Ba₃Zn₉Ga₂ (space group Immm) | DFT-r2SCAN | wavelength (dip in reflectance): 460 nm | reflectance (dip in reflectance): 50 %